First-principles data

[r2SCAN] SrLa2S3F2 (P4/nmm): volume = 21.2 Å³ per atom
[r2SCAN+rVV10] KPd2AlBi (I4/mmm): volume = 22.5 Å³ per atom
[r2SCAN] Pt15Ag4Ge5 (P-1): volume = 15.7 Å³ per atom
[r2SCAN+D4] Pt2TeSeS2 (Pmc21): volume = 21.7 Å³ per atom
[r2SCAN] Y3Al4C5 (P3m1): volume = 14.2 Å³ per atom
[r2SCAN] CeZrNi2 (Pmmn): volume = 18.3 Å³ per atom
[r2SCAN+rVV10] CsKTl2Cl4 (I4mm): volume = 29.4 Å³ per atom
[r2SCAN] CsNa2BaH5 (C2): volume = 20.5 Å³ per atom